Q: What does r2SCAN give for ScMg₅ (Cmmm)?
A: The C_abs/V of a small sphere in water (400–700 nm) is 14 μm²/μm³ and the C_abs/V of a small sphere in water (700–1350 nm) is 4.4 μm²/μm³.

Task: estimate the r2SCAN result for EuAl₂Si₂ (P3̄m1).
Answer: logarithmic derivative of the magnetic moment with respect to volume 0.02 and bulk modulus (K) 64.5 GPa

Task: estimate the r2SCAN result for CaGdCuSeS₂ (Cmcm).
Answer: nearest-neighbour bond length d(Cu–S) 2.30 angstrom, nearest-neighbour bond length d(Cu–Se) 2.47 angstrom, nearest-neighbour bond length d(Gd–S) 2.76 angstrom and nearest-neighbour bond length d(Ca–S) 2.93 angstrom

Q: What does r²SCAN+rVV10 give for Sr₃TlBi₂ (Immm)?
A: The λ at the reflectance dip is 570 nm and the minimum reflectance of the dip is 47 %.

Q: What does r2SCAN give for MoNi₂Pt₆ (C2/m)?
A: The mean Bader atomic volume of molybdenum is 12.1 Å^3, the mean Bader atomic volume of nickel is 10.3 Å^3 and the mean Bader atomic volume of platinum is 15.9 Å^3.

Q: What does r²SCAN+U give for TiAsO4 (Cm)?
A: The occupation n_2p per O atom is 4.9 and the VBM-referenced center of mass of the occupied O 2p partial DOS is -2.61 eV.

Task: estimate the r²SCAN shifted to the HSE06 gap result for KEuPdO3 (C2/m).
Answer: n(0) 2.32, high-frequency dielectric constant 5.41, refractive index at a wavelength of 589 nm 2.80, optical birefringence (λ → ∞) 0.442, birefringence at 589 nm 0.862 and direct optical absorption onset E_onset at 1 μm⁻¹ 2.26 eV

Q: What does r2SCAN give for Mg₈CuGa₂ (C2/m)?
A: The electric field gradient (EFG) Vzz at copper nuclei is -0.93 ×10²¹ V/m², the Cu-site field-gradient asymmetry parameter is 0.22, the Cu NQCC (absolute value) is 4.96 MHz, the highest zero-field quadrupole resonance frequency of the Cu nuclei is 2.50 MHz, the electric field gradient (EFG) Vzz at gallium nuclei is 2.46 ×10²¹ V/m² and the Ga-site field-gradient asymmetry parameter is 0.89.